ZnMg3O4 in Pm-3m, uniaxial [111] strain of -4.5%; PBE; calculated E_gap 2.22 eV
Ni5Pt4Fe3 in Pmmm; PBEsol; volume per atom 12.3 Å³ per atom